At the harmonic transition-state theory on RPBE//rev-vdW-DF2 level, the elementary step Mo(C2H4)I3* + * → MoI3* + C2H4* on Mo(110) (remark: a bond is so stretched that an adsorbate may be little more than its pieces; the barrier may be far too high, as the path may not begin at the reactant's lowest pose; only an estimate, as no saddle converged) shows a log₁₀(k_−1/s⁻¹), reverse step, per site with θ = 1 for each reacting adsorbate, T = 300 °C of 4.8.
At the harmonic transition-state theory on RPBE//rev-vdW-DF2 level, the reaction H2O* + O* → 2 OH* on Si-terminated tetragonal MoSi2(112) precovered with 14.5 O per nm² (A = 1.24 nm²) (remark: the surface itself rearranges; the layer rearranges into a lower form than its reference; the layer has a lower arrangement that the search missed; may include a further rebuilding of the surface) shows a log₁₀(k_−1/s⁻¹), reverse step, per site with θ = 1 for each reacting adsorbate, T = 300 °C of 10.9.